VCrP (P3̄1m); DFT-LDA; DOS within ~0.4 eV of EF: 0.586 states/eV per atom
CsNO₂ (P3₁21); HSE06 hybrid DFT; calculated smallest direct gap: 4.491 eV
Ga₆As₅Sb (Pm); CAM-B3LYP; calculated smallest direct gap: 3.181 eV; median photon energy hν for optical transitions: 7.069 eV
HgN₃ (P2₁/c); HSE06+D3; V/N: 17.3 Å³ per atom
Mn₂GeCl₆ (C2/m), 90° spiral spin structure; CAM-B3LYP; maximum site-projected spin moment: 4.528 μ_B
In₂Sb₄O₈BrCl (I4/mmm); GGA-PBEsol; conduction-band effective mass: 0.25 m0
CsRb₂Ag₃As₂ (R3̄m), biaxial ε∥ = -4.5%, (0001) plane; HSE06 hybrid DFT; V/N: 30.1 Å³ per atom
Pb₄SSe₂Te (Cccm); PET-MAD-S 1.6 (machine-learned potential); ΔHf: -0.62 eV/atom
C₄Br₄S₃ (P1̄), under 1 GPa; DFT-LDA (remark: doubtful); conduction-band effective mass: 1.62 m0
IrNi₃Ru₆Al₂ (P3m1); AM05; DOS within ~0.4 eV of EF: 1.256 states/eV per atom
C8H7ClO2Ru (P-1); rVV10; V/N: 11.5 Å³ per atom
CuCo3Al2 (P4/mmm); MACE-MPA-0 (machine-learned potential) (remark: without LO-TO splitting); highest-frequency Γ mode without LO–TO splitting: 333 cm-1
HfTiS3Se (Cm); r2SCAN+rVV10 (remark: doubtful); conduction-band effective mass: 0.53 m0
Bi6S2Te7 (C2/m), -1.5% biaxial strain in the (100) plane; GW (G₀W₀@r2SCAN); calculated smallest direct gap: 0.728 eV
SrGe₂I₆ (C2/m); evGW0@r2SCAN; calculated band gap: 3.46 eV
Ca₅Au₄Mg (P4/mmm); PBEsol+SOC; DOS within ~0.2 eV of EF: 0.554 states/eV per atom